DFT results

RhPaTe2 [P21/m] by r2SCAN+rVV10 -> Te 5s-band center vs. VBM (occupied states) -11.14 eV, occupation n_5p per Te atom 4.1, Te 5p-band center vs. VBM (occupied states) -2.69 eV